At the r²SCAN+SOC level, a neutral missing Sb atom (site 2 of 2) in AgAu2InSb2 [P-4m2, No. 115] (supercell size: 24 atoms) shows a density of electronic states g(E) within roughly 0.4 eV on either side of the Fermi level of 0.348 states/eV per atom.
According to r2SCAN, a neutral missing Sn atom (site 1 of 3) in Ca2IrSn8 [P4/mmm, No. 123] (33-atom supercell, referenced to the pure elements) has a formation enthalpy of 0.56 eV.
According to PBEsol, Ag3PO3 [R3c, No. 161] has a directionally averaged hole effective mass (harmonic mean) of 0.609 m₀.
According to PBEsol+U, Cd4ZnS4Se(11-20) [R3m, No. 160] (8.2 Å thick) (remark: doubtful: it includes the strain energy of another functional's geometry) has a surface energy of 0.41 J m⁻².
According to PBEsol, LaPdSb2(100) [P4/nmm, No. 129] (8.9 Å thick) has a surface energy of 0.93 J m⁻².
According to r²SCAN+rVV10, chalcopyrite ZnSiAs2 [I-42d] has a calculated largest energy gap near the Fermi level of 1.361 eV and a calculated highest occupied to lowest unoccupied eigenvalue gap of 1.361 eV. Experiment gives it a band gap of 1.74 eV.
At the mBEEF level, KAgF5(100) [C2/m, No. 12] (12.7 Å thick) shows a workfunction of 9.17 eV.
At the r2SCAN level, the (11-20) surface of HgP2 [P63/mmc] (6.6 Å film) (remark: doubtful) shows a density of electronic states g(E) within roughly 0.2 eV on either side of the Fermi level of 0.359 states/eV per atom.
According to PET-OMat-S (machine-learned potential), neutral antisite Ge on the S sublattice (site 7 of 9) in Sn8Ge2S9Se [P1, No. 1] (40-atom supercell, referenced to the pure elements) has a formation enthalpy of 1.73 eV.
According to HISS, a film with its surfaces parallel to the (010) planes of Mg2PtAg3O6 (approximately 14 Å in thickness, {11-20}-oriented in the parent hexagonal frame, barium in place of the outermost magnesium) has a calculated Eg of 0.00 eV.
According to mBEEF, W2CrSe4Te2 [P3m1, No. 156] (remark: not the ground state; doubtful) has a calculated largest energy gap near the Fermi level of 0.712 eV.
At the MS-B86bl level, neutral H in an interstitial position in AuCu7Sn8 [P2/m, No. 10] (supercell size: 32 atoms) shows a density of electronic states g(E) within roughly 0.4 eV on either side of the Fermi level of 0.321 states/eV per atom.